With MS2, we obtain for the (100) facet of tin germanide (SnGe) in Fmmm, No. 69 (5.5 Å thick) (remark: doubtful) a near-Fermi-level density of states (DOS, window half-width ≈ 0.2 eV) of 0.445 states/eV per atom.
Calculations on the (010) facet of Pb₂SnSiCGe₃ in Amm2, No. 38 (12.4 Å thick) with PBEsol yield a near-Fermi-level density of states (DOS, window half-width ≈ 0.2 eV) of 0.374 states/eV per atom.
Calculations on a sheet of Fe2SSe in P4mm (3 layers) with LDA (remark: doubtful) yield a work function φ of 4.6 eV.
Calculations on SrGa4 in I4/mmm with PBEsol+D3(BJ) yield a near-Fermi-level density of states (DOS, window half-width ≈ 0.4 eV) of 0.266 states/eV per atom.
With HSE06@PBE, we obtain for the neutral V_{S} defect in zinc-blende ZnS in F-43m, No. 216 (32-atom simulation cell) a calculated largest gap near EF of 2.897 eV and a calculated HOMO-LUMO gap of 2.897 eV. In experiments on undoped ZnS (zinc blende, F-43m), the band gap is 3.68 eV (direct, bulk).
With r2SCAN, we obtain for titanium tantalum vanadium oxide (TiTaV₂O₈) in P2/m, No. 10 (remark: doubtful: it includes the strain energy of another functional's geometry) a ΔH_mix relative to TiV₃O₈ (P2/m) and TiTa₃O₈ (P2/m) of -75.67 meV/atom.
With rigid-ion Morse (force field), we obtain for magnesium zinc oxide (MgZn₃O₄) in Amm2, No. 38 a mean atomic volume of 12 Å³/atom.
Calculations on the (010) facet of palladium nickel germanide (PdNiGe₂) in Pmn2₁, No. 31 (11.2 Å thick) with PBE yield a near-Fermi-level density of states (DOS, window half-width ≈ 0.2 eV) of 0.453 states/eV per atom.
With PBE, we obtain for the (110) facet of delta′-dititanium nitride (4.4 Å thick) an E_surf of 2.7 J/m^2.
Calculations on the (001) surface of FeSiO3 in C2/c (9.9 Å film) with PBE0 yield a calculated bandgap energy of 2.1 eV.
Calculations on a sheet of Ge₄Se₃S with LDA yield a calculated bandgap energy of 0.9 eV.
Calculations on a (110) film of ScPdSb (about 9 Å thick (on the ordered crystal's own axes), with Cd for the outermost Sb) with PBEsol yield a mean nearest-neighbour distance of 2.660 Å, a separation of the outermost nuclei along the surface normal of 6.847 Å and a distance from a substituted site to the nearest host atom in the film of 2.742 Å.